formula	system	method	remark	activation barrier (from the adsorbed state) [eV]	transition-state energy (relative to the separated reactants) [eV]	reverse barrier [eV]	overall barrier (largest rise from any state to a later one) [eV]
bare Si(001)-2×1 capped with three atomic layers of Ge	reaction SiHCl3(g) → SiHCl2* + Cl* (dissociative adsorption; the two halves go to the two atoms of one dimer) at whichever two nearby dimer atoms give the lowest path (bare Ge and bare Ge), surface cell area 2.36 nm²	HSE06-D3(BJ)//r2SCAN+rVV10	r2SCAN+rVV10 missed its lab check on barriers	0.42	-0.14	1.71	0.42